DFT-PBEsol predicts that the (010) facet of CdZn2Se3 in Cc, #9 (6.1 Å film) has an ionization potential of 5.57 eV.

DFT (r2SCAN) predicts that Ti2TaWAl8 in Pm has a volume of 15.5 Å³ per atom.